Calculated properties

1. GaAl6Sb7 (R3m, #160): LDA mean electron mass 0.09 m_e
2. Sc2SeS2 (Pm, #6): r²SCAN+D3(BJ)-ATM mean electron mass 0.78 m_e
3. ZrPt2S5Se (Cm): r²SCAN+rVV10 (remark: doubtful) mean electron mass 0.69 m_e
4. Zn6ZrO8 (Fm-3m, #225): vdW-DF2 mean electron mass 0.18 m_e
5. LiIBr2 (P6_3/mmc, #194): HSE06 mean electron mass 0.37 m_e
6. Ga3PAsSb (C222_1, #20): HSE06 mean electron mass 0.08 m_e
7. SrGa2S4 (I422, #97): PBEsol mean electron mass 0.41 m_e
8. BaCaSn2O6 (Imm2, #44): r²SCAN+D3(BJ) mean electron mass 0.33 m_e
9. Sr2CdO3 (I4/mmm, #139): PBEsol+U mean electron mass 0.31 m_e
10. Cs3Rb3H3Br2Cl (Cm, #8): AM05 mean electron mass 0.48 m_e
11. RbIrS2 (R-3m): PBEsol mean electron mass 0.35 m_e
12. SrZnO2 (Cmcm, #63): r²SCAN mean electron mass 0.33 m_e
13. SrInClBr2 (P2_1/m, #11): LDA mean electron mass 0.99 m_e
14. NaAlGeO4 (I-4): r²SCAN+rVV10 mean electron mass 0.44 m_e
15. CaBi2TiO6 (R3, #146): r²SCAN (remark: doubtful) mean electron mass 1.70 m_e
16. Na2HgBr3Cl (Amm2, #38): PBEsol mean electron mass 0.42 m_e